Calculated properties

* chromatite (CrCaO4), temperature: 300: Boltzmann equation in r2SCAN Tr(κL)/3 at room temperature from DFT (r2SCAN) and the Boltzmann transport equation 5.06 W/m·K
* AlGeTe3 in P-31m: Boltzmann equation in r2SCAN+D4 Tr(κL)/3 at room temperature from DFT (r2SCAN) and the Boltzmann transport equation 3.75 W/m·K, minimum over directions of the lattice thermal conductivity κl at room temperature from r2SCAN Boltzmann transport 0.94 W/m·K, Wigner coherence term as a fraction of the total lattice thermal conductivity at room temperature (r2SCAN, Boltzmann transport) 4 %